First-principles data

V_O near the orthorhombic HfO$_{2}$(100)/amorphous SiO$_{2}$ interface, 0.7 Å into the orthorhombic HfO2 from interface 1; HSE06 hybrid DFT (remark: one site in one model; shallow levels aren't counted; the defect moves or rebonds away from this site); stable charge with the Fermi level at the VBM of orthorhombic HfO2: 2 e; stable charge with the Fermi level at the CBM of orthorhombic HfO2: -2 e